First-principles data

When Ni_3 cluster on TiN(111) with F at 100% of the next-layer N sites (lowest flat-lying form) is calculated with r2SCAN+rVV10 (remark: an idealized termination), the shortest Ni-Ni distance in the cluster is 2.20 Å, the closest contact with a surface F atom is 2.03 Å, the Bader charge transfer from the cluster to the support (positive when the cluster loses electrons) is 0.81 e, the m_s of the cluster (Hirshfeld, net) is 3.0 Bohr magnetons and the cluster–support adhesion energy, E_adh (gas-phase cluster fixed in the adsorbed geometry as reference, positive for binding) is 1.16 eV.